Compound, Method, net magnetization [μB/atom]
tetragonal double perovskite Sr2CoIrO6, r2SCAN, 0.60
NaCl-type tin(II) selenide, optB86b-vdW, 0.00